antipolar Pbca phase of Hf0.5Zr0.5O2 with 6.25% cation-site V and 3.12% anion-site N substitution, zero pressure, one Hf15Zr15V2O62N2 SQS
functional: HSE06 on r²SCAN+rVV10 geometries
remark: not checked against measurements
calculated band gap (counting any defect levels): 3.8 eV